Simulation summary

Compound; Symmetry; Method; Computed E_g [eV]
SrP3; #12; LAK; 0.4